Simulation summary

RPBE gives a single Au adatom at an A step (with a square microfacet) of Pd(111) (remark: the same calculation in r2SCAN+rVV10 missed its lab check on metal adatoms; the slab's magnetism may be an artefact) an adatom binding energy at the foot of the step, relative to the free atom (negative if bound) of -2.731 eV. RPBE gives a single Al adatom at a B-type step on Al(111) with 50% Ni in the edge row, at every other site (remark: the same calculation in r2SCAN+rVV10 missed its lab check on metal adatoms; the adatom is metastable, as it's lower once it enters or rearranges the surface; the clean slab's structure differs between functionals; the added element's arrangement is assumed) an adatom binding energy at the foot of the step, relative to the free atom (negative if bound) of -3.117 eV.